D03 Cu3Al (Fm-3m): theory against experiment

### Lattice constant a
| source | value | notes |
|---|---|---|
| LDA | 5.694 Å | calculated |
| measured | 5.84 Å | DO_3 |
| measured | 5.832 Å | Fe3Al type (D0_3) |